First-principles data

HSE06 on r2SCAN geometries gives an O atom (bonded to 1 In and 2 Zn at 1.92 to 2.11 Å) in amorphous 1:1:2 indium-gallium-zinc oxide (defect-free, quenched sample 4) (remark: such values missed their lab check; a learned potential made the glass) a quadrupole coupling C_Q of ¹⁷O of -1.62 MHz.

HSE06 on r2SCAN geometries gives an O atom (bonded to 2 In and 2 Zn; 3.54 Å from the defect) at interstitial H (charge +1; as a hydroxyl; nearest metals Zn at 2.5 Å, In at 2.6 Å, Ga at 2.6 Å, In at 3.3 Å and Ga at 3.4 Å) in amorphous 4:2:3 indium-gallium-zinc oxide (remark: such values missed their lab check; a learned potential made the glass; includes a lasting rearrangement of the glass) a quadrupole coupling C_Q of ¹⁷O of 2.41 MHz.

LAK on r2SCAN geometries gives an O atom (bonded to 1 In and 3 Zn at 2.00 to 2.23 Å) in am-InGaZnO4 (defect-free, quenched sample 6) (remark: such values missed their lab check; a learned potential made the glass) a quadrupole coupling C_Q of ¹⁷O of 2.78 MHz.

HSE06 on r2SCAN geometries predicts that an O atom (bonded to 4 In; to 3 In without the defect; 2.47 Å from the defect) at an O vacancy (charge +2; the missing O was bonded to 2 In and 1 Ga; nearest metals In at 2.1 Å, In at 2.2 Å, Ga at 2.2 Å, In at 3.2 Å and In at 3.9 Å) in amorphous 4:1:1 indium-gallium-zinc oxide (remark: such values missed their lab check; a learned potential made the glass) has a quadrupole coupling C_Q of ¹⁷O of 3.07 MHz.

r2SCAN with semicore states gives an O atom (bonded to 3 Ga at 1.90 to 1.97 Å) in non-crystalline In-Ga oxide of metal composition In:Ga = 1:5 (defect-free, quenched sample 1) (remark: such values missed their lab check; a learned potential made the glass) a quadrupole coupling C_Q of ¹⁷O of 6.01 MHz.

r2SCAN with semicore states gives an O atom (bonded to 1 In and 2 Ga at 1.85 to 2.17 Å) in amorphous 5:1:6 indium-gallium-zinc oxide (defect-free, quenched sample 3) (remark: such values missed their lab check; a learned potential made the glass) a quadrupole coupling C_Q of ¹⁷O of 5.68 MHz.

LAK on r2SCAN geometries gives an O atom (bonded to 2 In and 2 Zn; 3.32 Å from the defect) at interstitial H (charge -1; as a hydroxyl; nearest metals Ga at 2.3 Å, Zn at 2.5 Å, In at 2.7 Å, In at 2.8 Å and Zn at 2.8 Å) in amorphous In-Ga-Zn oxide (In:Ga:Zn = 2:1:1) (remark: such values missed their lab check; a learned potential made the glass; it may ionize in a larger cell; metals trap two of the electrons, and in HSE06 such forms are almost never as stable as charge +1; includes a lasting rearrangement of the glass; the sign means little, as η is near 1) a quadrupole coupling C_Q of ¹⁷O of 1.43 MHz.

DFT-r2SCAN gives an O atom (bonded to 1 In and 3 Zn; 3.59 Å from the defect) at an O vacancy (charge 0; the missing O was bonded to 1 In and 3 Zn; nearest metals In at 1.7 Å, Zn at 1.8 Å, Zn at 1.9 Å, Zn at 2.3 Å and Zn at 3.4 Å) in non-crystalline In-Zn oxide of metal composition In:Zn = 1:3 (remark: such values missed their lab check; a learned potential made the glass) a quadrupole coupling C_Q of ¹⁷O of 4.62 MHz and a field-gradient asymmetry η of 0.04.

DFT-r2SCAN gives an O atom (bonded to 3 In and 1 Zn; 3.37 Å from the defect) at an O vacancy (charge +2; the missing O was bonded to 4 In; nearest metals In at 2.1 Å, In at 2.2 Å, In at 2.4 Å, In at 2.8 Å and In at 3.6 Å) in non-crystalline In-Zn oxide of metal composition In:Zn = 5:1 (remark: such values missed their lab check; a learned potential made the glass) a quadrupole coupling C_Q of ¹⁷O of -2.37 MHz and a field-gradient asymmetry η of 0.58.

LAK on r2SCAN geometries gives an O atom (bonded to 3 In and 1 Zn; 3.32 Å from the defect) at an O vacancy holding one H (charge +1; as H on metal; the missing O was bonded to 2 In and 2 Zn; nearest metals Zn at 2.0 Å, In at 2.1 Å, In at 2.4 Å, Zn at 2.6 Å and Zn at 3.1 Å) in amorphous 3:1:1 indium-gallium-zinc oxide (remark: such values missed their lab check; a learned potential made the glass; the sign means little, as η is near 1) a quadrupole coupling C_Q of ¹⁷O of -2.04 MHz.

LAK on r2SCAN geometries predicts that an O atom (bonded to 2 In and 1 Ga; 3.32 Å from the defect) at an O vacancy holding one H (charge +1; as H on metal; the missing O was bonded to 3 In and 1 Ga; nearest metals Ga at 2.1 Å, In at 2.2 Å, In at 2.3 Å, In at 2.6 Å and Zn at 3.6 Å) in amorphous 3:2:1 indium-gallium-zinc oxide (remark: such values missed their lab check; a learned potential made the glass) has a quadrupole coupling C_Q of ¹⁷O of 5.21 MHz.

HSE06 on r2SCAN geometries predicts that an O atom (bonded to 2 Ga and 2 Zn; 2.81 Å from the defect) at interstitial H (charge -1; as H on metal; nearest metals Ga at 1.5 Å, Ga at 2.3 Å, Zn at 2.5 Å, Zn at 3.0 Å and Ga at 3.1 Å) in amorphous In-Ga-Zn oxide (In:Ga:Zn = 1:1:4) (remark: such values missed their lab check; a learned potential made the glass; usually not the lowest form at this charge) has a quadrupole coupling C_Q of ¹⁷O of 3.05 MHz.

LAK on r2SCAN geometries gives an O atom (bonded to 1 In and 2 Zn; to 1 In and 3 Zn without the defect; 3.33 Å from the defect) at an O vacancy (charge 0; the missing O was bonded to 1 In and 2 Zn; nearest metals In at 1.2 Å, Zn at 2.3 Å, Zn at 2.4 Å, In at 3.0 Å and Zn at 3.1 Å) in amorphous 2:1:3 indium-gallium-zinc oxide (remark: such values missed their lab check; a learned potential made the glass; includes a lasting rearrangement of the glass) a quadrupole coupling C_Q of ¹⁷O of 3.33 MHz.

LAK on r2SCAN geometries predicts that an O atom (bonded to 2 In and 1 Zn at 1.91 to 2.14 Å) in amorphous 2:2:1 indium-gallium-zinc oxide (defect-free, quenched sample 7) (remark: such values missed their lab check; a learned potential made the glass) has a quadrupole coupling C_Q of ¹⁷O of 2.88 MHz.

DFT-r2SCAN gives an O atom (bonded to 2 Ga and 1 Zn; 3.81 Å from the defect) at an O vacancy holding one H (charge -1; as H on metal; the missing O was bonded to 2 In and 1 Ga; nearest metals Ga at 1.8 Å, In at 1.8 Å, In at 2.0 Å, Ga at 3.2 Å and Ga at 3.2 Å) in amorphous In-Ga-Zn oxide (In:Ga:Zn = 1:3:2) (remark: such values missed their lab check; a learned potential made the glass; it may ionize in a larger cell; metals trap two of the electrons, and in HSE06 such forms are almost never as stable as charge +1) a quadrupole coupling C_Q of ¹⁷O of 5.29 MHz and a field-gradient asymmetry η of 0.56.

DFT-r2SCAN gives an O atom (bonded to 3 In and 1 Zn; 3.65 Å from the defect) at interstitial H (charge -1; as a hydroxyl; nearest metals Zn at 2.3 Å, In at 2.5 Å, In at 2.6 Å, In at 2.8 Å and In at 2.8 Å) in non-crystalline In-Zn oxide of metal composition In:Zn = 1:1 (remark: such values missed their lab check; a learned potential made the glass; metals trap two of the electrons, and in HSE06 such forms are almost never as stable as charge +1; includes a lasting rearrangement of the glass) a quadrupole coupling C_Q of ¹⁷O of -1.02 MHz and a field-gradient asymmetry η of 0.26.

DFT-r2SCAN gives an O atom (bonded to 3 In and 1 Zn at 1.86 to 2.23 Å) in amorphous In-Ga-Zn oxide (In:Ga:Zn = 5:1:3) (defect-free, quenched sample 1) (remark: such values missed their lab check; a learned potential made the glass) a quadrupole coupling C_Q of ¹⁷O of -1.71 MHz and a field-gradient asymmetry η of 0.59.

LAK on r2SCAN geometries predicts that an O atom (bonded to 3 Ga; to 4 Ga without the defect; 2.69 Å from the defect) at an O vacancy (charge +2; the missing O was bonded to 4 Ga; nearest metals Ga at 1.9 Å, Ga at 2.1 Å, Ga at 2.4 Å, Ga at 2.6 Å and Ga at 3.1 Å) in am-Ga2O3 (remark: such values missed their lab check; a learned potential made the glass) has a quadrupole coupling C_Q of ¹⁷O of 5.16 MHz.

HSE06 on r2SCAN geometries gives an O atom (neighbours Zn at 1.92 Å (which has 4 O), Zn at 2.00 Å (5 O), In at 2.02 Å (4 O); 2.41 Å from the defect) at an O vacancy holding one H (charge -1; as H on metal; the missing O was bonded to 1 Ga and 2 Zn; nearest metals Ga at 1.5 Å, Zn at 1.7 Å, Zn at 1.8 Å, Zn at 2.7 Å and Ga at 3.3 Å) in amorphous In-Ga-Zn oxide (In:Ga:Zn = 1:3:6) (remark: such values missed their lab check; a learned potential made the glass; metals trap two of the electrons, and in HSE06 such forms are almost never as stable as charge +1) a quadrupole coupling C_Q of ¹⁷O of -5.21 MHz and a field-gradient asymmetry η of 0.73.

HSE06 on r2SCAN geometries predicts that an O atom (bonded to 3 In at 2.11 to 2.21 Å) in am-In2O3 (defect-free, quenched sample 1) (remark: such values missed their lab check; a learned potential made the glass) has a quadrupole coupling C_Q of ¹⁷O of 5.31 MHz.

HSE06 on r2SCAN geometries predicts that an O atom (bonded to 3 In and 1 Zn; 2.97 Å from the defect) at an O vacancy holding two H (charge +2; as one H on metal and a hydroxyl; the missing O was bonded to 1 In and 2 Ga; nearest metals Ga at 2.0 Å, In at 2.0 Å, Ga at 2.5 Å, Zn at 3.5 Å and Ga at 3.5 Å) in amorphous 2:3:1 indium-gallium-zinc oxide (remark: such values missed their lab check; a learned potential made the glass) has a quadrupole coupling C_Q of ¹⁷O of 1.43 MHz.

LAK on r2SCAN geometries gives an O atom (bonded to 2 Ga and 1 Zn; 3.61 Å from the defect) at interstitial H (charge +1; as a hydroxyl; nearest metals Ga at 2.3 Å, Ga at 2.4 Å, Ga at 2.5 Å, Ga at 2.5 Å and Ga at 3.1 Å) in amorphous Ga-Zn oxide (Ga:Zn = 5:1) (remark: such values missed their lab check; a learned potential made the glass) a quadrupole coupling C_Q of ¹⁷O of 4.56 MHz.

LAK on r2SCAN geometries gives an O atom (bonded to 1 In and 2 Ga; 2.68 Å from the defect) at an O vacancy holding two H (charge 0; as two H on metals; the missing O was bonded to 1 In and 2 Ga; nearest metals Ga at 1.9 Å, Ga at 2.0 Å, In at 2.2 Å, In at 3.5 Å and Ga at 3.7 Å) in non-crystalline In-Ga oxide of metal composition In:Ga = 1:1 (remark: such values missed their lab check; a learned potential made the glass) a quadrupole coupling C_Q of ¹⁷O of 3.96 MHz.

r2SCAN with semicore states predicts that an O atom (bonded to 2 In and 1 Ga at 1.84 to 2.24 Å) in amorphous In-Ga oxide (In:Ga = 2:1) (defect-free, quenched sample 1) (remark: such values missed their lab check; a learned potential made the glass) has a quadrupole coupling C_Q of ¹⁷O of 4.35 MHz.